## a-SiO2 with an OH site density of 4.1 sites/nm², reaction O-H* + HfCp(NMe2)3 → O-Hf(C5H5)(NMe2)2* + HNMe2 (HfCp(NMe2)3 = (cyclopentadienyl)tris(dimethylamido)hafnium) at a full inhibitor layer of butyltrihydroxysilane (bound by Si(nBu)(OH)3 + H* → SiC4H11O2* + H2O; 2.8 per nm²), less one molecule per cell,, supercell area of 1.45 nm²
HSE06-D3(BJ)//r²SCAN+rVV10 results
remark: not checked against measurements; one patch of a glass that a learned potential made; the slab has a lower form
ΔE‡ relative to the separated reactants: -1.12 eV
change in transition-state energy due to the inhibitor (inhibited − uninhibited, most favorable site on each): 0.55 eV
adsorbed-product state energy with respect to the isolated reactants: -1.77 eV
overall energy change of reaction from isolated reactants to isolated products: -1.08 eV